[PBEsol] YScCu2 in P4/mmm: crystal density = 5.914 g cm⁻³, mean nearest-neighbour (NN) spacing = 2.876 angstrom, mean interatomic distance between yttrium and its 8 nearest neighbouring atoms = 2.876 angstrom, mean interatomic distance between scandium and its 8 nearest neighbouring atoms = 2.876 angstrom
[PBE] BaSrIn2O5 in Cm: crystal density = 5.806 g cm⁻³, mean nearest-neighbour (NN) spacing = 2.214 angstrom, a = 8.626 angstrom, b lattice parameter = 16.44 angstrom, unit cell dimension c = 5.997 angstrom, ∠(a, c) of the conventional cell = 134.0 °
[PBEsol] LaYTa2O8 in P2: crystal density = 7.736 g cm⁻³, mean nearest-neighbour (NN) spacing = 1.992 angstrom, a = 5.198 angstrom, b lattice parameter = 5.552 angstrom, unit cell dimension c = 5.378 angstrom, ∠(a, c) of the conventional cell = 96.99 °
[PBEsol] Sc6AlIn3N10 in Pm: crystal density = 5.720 g cm⁻³, mean nearest-neighbour (NN) spacing = 2.209 angstrom, a = 5.537 angstrom, b lattice parameter = 3.196 angstrom, unit cell dimension c = 12.95 angstrom, ∠(a, c) of the conventional cell = 98.05 °
[LDA] Sc2HfZrCo4In2 in Amm2: crystal density = 8.711 g cm⁻³, mean nearest-neighbour (NN) spacing = 2.546 angstrom, a = 3.269 angstrom, b lattice parameter = 9.962 angstrom, unit cell dimension c = 9.658 angstrom, mean interatomic distance between zirconium and its 6 nearest neighbouring atoms = 2.626 angstrom
[PBE] Ga4AlIn3O12 in R3: crystal density = 6.362 g cm⁻³, mean nearest-neighbour (NN) spacing = 1.977 angstrom, a = 5.215 angstrom, unit cell dimension c = 28.00 angstrom, mean interatomic distance between aluminum and its 6 nearest neighbouring atoms = 1.987 angstrom, mean interatomic distance between indium and its 6 nearest neighbouring atoms = 2.204 angstrom
[PBE+D3(BJ)] AlGa3Te2SeS in P3m1: crystal density = 4.708 g cm⁻³, mean nearest-neighbour (NN) spacing = 2.508 angstrom, a = 3.888 angstrom, unit cell dimension c = 16.23 angstrom, mean interatomic distance between gallium and its 4 nearest neighbouring atoms = 2.511 angstrom, mean interatomic distance between aluminum and its 4 nearest neighbouring atoms = 2.589 angstrom
[PBEsol] Li2Ga2SiGe in P-4m2: crystal density = 4.081 g cm⁻³, mean interatomic distance between germanium and its 4 nearest neighbouring atoms = 2.574 angstrom
[PBE] CoMg2Zn2O5 in Imm2: crystal density = 5.372 g cm⁻³, mean nearest-neighbour (NN) spacing = 2.129 angstrom, a = 3.016 angstrom, b lattice parameter = 4.292 angstrom, unit cell dimension c = 15.20 angstrom, mean interatomic distance between zinc and its 6 nearest neighbouring atoms = 2.151 angstrom
[PBE] hexagonal GeO2: crystal density = 4.031 g cm⁻³, mean nearest-neighbour (NN) spacing = 1.766 angstrom, a = 5.089 angstrom, unit cell dimension c = 5.766 angstrom, mean interatomic distance between germanium and its 4 nearest neighbouring atoms = 1.768 angstrom; vs observed: density = 4.228 g/cm³ (hexagonal, α-quartz type), a = 4.97, c = 5.65 Å (low-quartz structure, hexagonal)
[PBE] Ni3SnPbS2 in R-3m: crystal density = 7.609 g cm⁻³, mean nearest-neighbour (NN) spacing = 2.366 angstrom, a = 5.527 angstrom, unit cell dimension c = 14.01 angstrom, mean interatomic distance between lead and its 6 nearest neighbouring atoms = 2.828 angstrom, mean interatomic distance between tin and its 6 nearest neighbouring atoms = 2.764 angstrom
[PBE] Mg3ZnO4 in Pm-3m: crystal density = 4.307 g cm⁻³, mean nearest-neighbour (NN) spacing = 2.136 angstrom, a = 4.273 angstrom, mean interatomic distance between zinc and its 6 nearest neighbouring atoms = 2.136 angstrom, mean interatomic distance between magnesium and its 6 nearest neighbouring atoms = 2.136 angstrom
[PBEsol] Cs2NaTaS4 in Fddd: crystal density = 3.589 g cm⁻³, mean nearest-neighbour (NN) spacing = 2.646 angstrom, a = 6.612 angstrom, b lattice parameter = 14.06 angstrom, unit cell dimension c = 23.80 angstrom, mean interatomic distance between sodium and its 4 nearest neighbouring atoms = 2.744 angstrom
[r2SCAN] GaAlAsP in I212121: crystal density = 3.898 g cm⁻³, mean nearest-neighbour (NN) spacing = 2.392 angstrom, a = 5.571 angstrom, b lattice parameter = 5.571 angstrom, unit cell dimension c = 11.12 angstrom, mean interatomic distance between arsenic and its 4 nearest neighbouring atoms = 2.449 angstrom
[PBEsol] CdGa2O4 in R3m: crystal density = 6.279 g cm⁻³, mean nearest-neighbour (NN) spacing = 1.961 angstrom, a = 5.958 angstrom, unit cell dimension c = 16.30 angstrom, mean interatomic distance between cadmium and its 4 nearest neighbouring atoms = 2.249 angstrom; vs observed: CdGa2O4 (spinel, Fd-3m): density = 6.62 g/cm³ (X-ray density)
[r2SCAN] Ti2GeO6 in C222: crystal density = 2.592 g cm⁻³, mean nearest-neighbour (NN) spacing = 1.770 angstrom, a = 5.668 angstrom, b lattice parameter = 9.680 angstrom, unit cell dimension c = 6.174 angstrom, mean interatomic distance between titanium and its 4 nearest neighbouring atoms = 1.808 angstrom
[PBE] ZrTiSi2O8 in P3: crystal density = 2.254 g cm⁻³, mean nearest-neighbour (NN) spacing = 1.717 angstrom, a = 5.343 angstrom, unit cell dimension c = 9.632 angstrom, mean interatomic distance between zirconium and its 4 nearest neighbouring atoms = 1.961 angstrom, mean interatomic distance between titanium and its 4 nearest neighbouring atoms = 1.815 angstrom
[PBEsol] Pt2SiGe in Pmc21: crystal density = 13.10 g cm⁻³, mean nearest-neighbour (NN) spacing = 2.437 angstrom, a = 3.658 angstrom, b lattice parameter = 6.010 angstrom, unit cell dimension c = 5.658 angstrom, mean interatomic distance between silicon and its 8 nearest neighbouring atoms = 2.648 angstrom
[PBE] Ga2Al2SbAs3 in Fmm2: crystal density = 4.454 g cm⁻³, mean nearest-neighbour (NN) spacing = 2.510 angstrom, a = 8.292 angstrom, b lattice parameter = 8.300 angstrom, unit cell dimension c = 11.70 angstrom, mean interatomic distance between antimony and its 4 nearest neighbouring atoms = 2.650 angstrom
[PBE] PtCo2NiAl4 in P4/mmm: crystal density = 7.959 g cm⁻³, mean nearest-neighbour (NN) spacing = 2.509 angstrom, a = 2.843 angstrom, unit cell dimension c = 12.38 angstrom, mean interatomic distance between nickel and its 8 nearest neighbouring atoms = 2.502 angstrom, mean interatomic distance between cobalt and its 8 nearest neighbouring atoms = 2.479 angstrom
[PBEsol] NiRuAl2 in P4/mmm: crystal density = 7.125 g cm⁻³, mean nearest-neighbour (NN) spacing = 2.530 angstrom, mean interatomic distance between ruthenium and its 8 nearest neighbouring atoms = 2.530 angstrom, mean interatomic distance between nickel and its 8 nearest neighbouring atoms = 2.530 angstrom
[PBEsol] SnGeSi4O12 in C222: crystal density = 2.964 g cm⁻³, mean nearest-neighbour (NN) spacing = 1.642 angstrom, a = 5.181 angstrom, b lattice parameter = 9.229 angstrom, unit cell dimension c = 11.62 angstrom, mean interatomic distance between germanium and its 4 nearest neighbouring atoms = 1.737 angstrom
[r2SCAN] In2GaBAlSb5 in C2: crystal density = 5.434 g cm⁻³, mean nearest-neighbour (NN) spacing = 2.536 angstrom, a = 6.131 angstrom, b lattice parameter = 30.81 angstrom, unit cell dimension c = 6.122 angstrom, ∠(a, c) of the conventional cell = 90.01 °
[PBE] SrAl2S4 in Cccm: crystal density = 2.658 g cm⁻³, mean nearest-neighbour (NN) spacing = 2.391 angstrom, a = 5.962 angstrom, b lattice parameter = 10.62 angstrom, unit cell dimension c = 10.65 angstrom, mean interatomic distance between aluminum and its 4 nearest neighbouring atoms = 2.277 angstrom